DFT results

DFT-PBEsol predicts that CdY (R-3m) has a density of states within about 0.4 eV of the Fermi level of 0.961 states/eV per atom, a shear modulus (Hill average) of 30.08 GPa, a Young's modulus (Hill average) of 78.04 GPa, an elastic constant C11 of 115.6 GPa, an elastic constant C12 of 43.63 GPa and an elastic constant C13 of 33.15 GPa. DFT-HSE06 predicts that CaLaPdZn2 (Imm2) has a bulk modulus of 53 GPa. DFT-HSE06 gives Pb2BiInS5 (Cmc21) a theoretical smallest direct gap of 2.321 eV. DFT-PBEsol predicts that AgAuIn2Te4 (Fmm2) has a formation energy of -0.2 eV/atom. HSE03 predicts that Sn8GeSi (I-4) has a density of states within about 0.4 eV of the Fermi level of 0.032 states/eV per atom and an energy of mixing from Ge9Si and Sn9Si in the I-4 structure of 10.21 meV/atom. DFT-HSE06 gives ZnMoNbTi (P4mm) (ε_[001] = -2%, uniaxial) (remark: without LO-TO splitting) a highest zone-center phonon of 294 cm-1. DFT-r2SCAN predicts that Si5C (P3m1) (under an applied pressure of 4 GPa) has a density of states within about 0.2 eV of the Fermi level of 0.090 states/eV per atom. PET-OMAD-S (machine-learned potential) gives NiCo3Si8 (Pm-3m) (+1.5% (110) biaxial strain) a volume of 13 Å³/atom. TPSS gives PdBe5 (F-43m) a formation energy of -0.3 eV/atom. DFT-PBEsol predicts that In3AlSc2Se6 (Cm) has a bulk modulus of 47 GPa. DFT-r2SCAN predicts that Mn3VNb2 (P4/mmm) (+3% (110) biaxial strain) (remark: without LO-TO splitting) has a highest zone-center phonon of 322 cm-1. DFT-HSE06 gives delafossite InCuO2 a theoretical band gap of 1.7 eV. DFT-HSE06 predicts that LaRh2Si2N (I4/mmm) (+3% biaxial strain in the (100) plane) has a theoretical band gap of 0.0 eV. HSE06+D3 gives CuAu-ordered AlCuSe2 (ε_[110] = +0.8%, uniaxial) a lowest optical phonon at the zone centre (negative if imaginary) of 62.89 cm⁻¹. DFT-HSE06 gives GaFe7 (I4/mmm) (+3% biaxial strain in (110), no Poisson relaxation) a theoretical band gap of 0.0 eV. rev-vdW-DF2 predicts that TiGeO4 (I-4m2) (+1.2% (001) biaxial strain) has a volume of 11 Å³/atom.